Q: What does LDA give for LiBeP in #129?
A: The calculated direct gap E_g,dir is 1.535 eV.

Q: What does HSE06@PBE give for NaMgAs in P4/nmm (-1% biaxial strain in the (001) plane)?
A: The calculated direct gap E_g,dir is 1.779 eV.

Q: What does HSE06 give for half-Heusler ScPtSb?
A: The calculated direct gap E_g,dir is 1.480 eV.

Task: estimate the GW (G0W0@PBE) result for lonsdaleite silicon (pressurized to 2 GPa).
Answer: calculated direct gap E_g,dir 1.706 eV
When Si (Fd-3m) at ambient pressure is measured, the smallest direct gap is 3.4 eV (298 K, at Γ).